| compound | space group | case | theory | remark | formation energy [eV] |
|---|---|---|---|---|---|
| HfTiSiGe | P1 | neutral point defect V_Hf (next to 3 Ge and 4 Si), 32 atoms per supercell, pure elements as reference | GGA-PBE | doubtful: it includes the strain energy of another functional's geometry | 2.3 |
| NiCuSi | F-43m | neutral Si vacancy, 24-atom cell, from the pure elements | vdW-DF | doubtful: it includes the strain energy of another functional's geometry | 2.2 |
| CuInSnO4 | Imma | neutral In vacancy, 28-atom cell, from the pure elements | GGA-PBEsol | - | 3.7 |
| Al4In7GaN12 | P3m1 | neutral point defect Ga_In (site 1 of 3), 24 atoms per supercell, pure elements as reference | r²SCAN | - | -1.1 |
| Sc3InGa2N6 | P3m1 | neutral point defect Sc_In, 48 atoms per supercell, pure elements as reference | r²SCAN | - | -4.6 |
| Mo2S3Se | P3m1 | neutral S interstitial, 24-atom cell, from the pure elements | PBE+D3(BJ) | doubtful: the cells may differ in a second way, such as a distortion that only some of them made, so their differences needn't come from the stated change | 2.6 |
| cubic In2Ge2O7 | - | neutral point defect In_Ge, 44 atoms per supercell, pure elements as reference | GGA-PBEsol | - | 3.2 |
| Li2NiIn | F-43m | neutral Ni vacancy, 32-atom cell, from the pure elements | r²SCAN | doubtful: it includes the strain energy of another functional's geometry | 0.5 |